Computed values

hybrid DFT (HSE06) run on a-SiO2 on a-InGaZnO4 (model 2), Si atom (bonded to 3 O at 1.62 Å and 1 N at 1.67 Å; bonded to the added N; 3.2 Å into the amorphous SiO2 from the interface) at an O vacancy with added N (charge -1; 1.7 Å into the amorphous SiO2 from the interface) in a stack (remark: one small model of the interface) finished: ground-state IAO charge of Si = 1.73 e
hybrid DFT (HSE06) run on amorphous SiO2 with an amorphous HfO2 overlayer, Si atom (bonded to 1 H at 1.45 Å and 3 O at 1.63 to 1.64 Å; bonded to the added H; 0.6 Å into the amorphous SiO2 from the interface) at interstitial H (charge -1; 1.5 Å into the amorphous SiO2 from the interface) in a stack (remark: one small model of the interface) finished: ground-state IAO charge of Si = 1.48 e
hybrid DFT (HSE06) run on slab of Al0.25Ga0.75N with Si3N4-covered polar faces, Si atom (bonded to 4 N at 1.65 to 1.88 Å; 1.8 Å from the defect's centre; 2.9 Å into the amorphous Si3N4 from the interface at the N face (000-1) of Al0.25Ga0.75N) at an N vacancy (charge +3; 2.3 Å into the amorphous Si3N4 from the interface at the N face (000-1) of Al0.25Ga0.75N) in a stack (remark: one small model of the interface; includes a wider rearrangement of the stack; atoms move off their sites; the defect has rebonded away from its first site; a lower structure may be missing) finished: ground-state IAO charge of Si = 1.50 e
hybrid DFT (HSE06) run on nitrided SiO2 on 4H-SiC(11-20), Si atom (bonded to 1 H at 1.83 Å and 4 C at 1.89 to 1.94 Å; bonded to the added H; 3.8 Å into the 4H-SiC from the interface) at interstitial H (charge -1; 3.7 Å into the 4H-SiC from the interface) in a stack (remark: one small model of the interface) finished: ground-state IAO charge of Si = 1.06 e
hybrid DFT (HSE06) run on fully strained Si0.5Ge0.5 epilayer on (001)-oriented silicon, Si atom (bonded to 3 Si at 2.34 to 2.35 Å; 3.8 Å from the defect's centre; 3.4 Å into the Si from the interface) at a Si vacancy (charge -1; spin moment 1 μB; 3.4 Å into the Si from the interface) in a stack (remark: one small model of the interface; atoms move off their sites) finished: ground-state IAO charge of Si = -0.06 e
hybrid DFT (HSE06) run on Si3N4 on (001) silicon, Si atom (bonded to 4 N at 1.68 to 1.79 Å; 2.3 Å from the defect's centre; 1.0 Å into the amorphous Si3N4 from the interface) at interstitial H (charge +1; 0.4 Å into the Si from the interface) in a stack (remark: one small model of the interface) finished: ground-state IAO charge of Si = 1.49 e
hybrid DFT (HSE06) run on SiO2 on (110) silicon, Si atom (bonded to 2 O at 1.61 to 1.62 Å and 2 Si at 2.30 to 2.33 Å; bonded to the added O; 1.1 Å into the Si from the interface) at interstitial O (charge 0; 0.7 Å into the Si from the interface) in a stack (remark: one small model of the interface) finished: ground-state IAO charge of Si = 1.01 e
hybrid DFT (HSE06) run on Si4O5N2 on (001) silicon, Si atom (bonded to 2 O at 1.63 Å and 2 Si at 2.32 to 2.36 Å; bonded to the added O; 1.1 Å into the Si from the interface) at a regular Si-Si bond with added O (charge 0; 0.9 Å into the Si from the interface) in a stack (remark: one small model of the interface) finished: ground-state IAO charge of Si = 1.06 e
hybrid DFT (HSE06) run on SiO2 on Si0.75Ge0.25(110) pseudomorphic to Si, Si atom (bonded to 3 Si at 2.33 to 2.35 Å; 0.0 Å from the defect's centre; 0.5 Å into the Si0.75Ge0.25 from the interface) at a Si dangling bond (backed by three Si, a centre of the Pb family) (charge -1; 0.5 Å into the Si0.75Ge0.25 from the interface) in a stack (remark: one small model of the interface) finished: ground-state IAO charge of Si = -0.33 e
hybrid DFT (HSE06) run on SiO2 on Si0.5Ge0.5(001) pseudomorphic to Si, Si atom (bonded to 1 O at 1.68 Å, 1 Ge at 2.41 Å and 2 Si at 2.41 to 2.58 Å; 1.4 Å from the defect's centre; 0.4 Å into the Si0.5Ge0.5 from the interface) at an O vacancy (charge 0; 0.7 Å into the amorphous SiO2 from the interface) in a stack (remark: one small model of the interface; the alloy is an ordered stand-in) finished: ground-state IAO charge of Si = 0.54 e
hybrid DFT (HSE06) run on HfO2-on-SiO2 dielectric stack on the (001) surface of silicon, Si atom (bonded to 3 O at 1.61 to 1.70 Å and 1 Si at 2.38 Å; 1.1 Å from the defect's centre; 1.2 Å into the amorphous SiO2 from the SiO2/HfO2 interface nearest the channel's upper face) at an O vacancy (charge 0; 1.6 Å into the amorphous SiO2 from the SiO2/HfO2 interface nearest the channel's upper face) in a stack (remark: one small model of the interface) finished: ground-state IAO charge of Si = 1.29 e
hybrid DFT (HSE06) run on HfO2 with an interfacial layer of SiO2 on Si0.75Ge0.25(001) strained to match silicon, Si atom (bonded to 1 H at 1.48 Å, 2 Si at 2.32 to 2.33 Å and 1 Ge at 2.38 Å; bonded to the added H; 1.6 Å into the Si0.75Ge0.25 from the Si0.75Ge0.25/SiO2 interface at the channel's upper face) at a Si vacancy with added 3 H (charge 0; spin moment 1 μB; 2.9 Å into the Si0.75Ge0.25 from the Si0.75Ge0.25/SiO2 interface at the channel's upper face) in a stack (remark: one small model of the interface; the alloy is an ordered stand-in) finished: ground-state IAO charge of Si = 0.04 e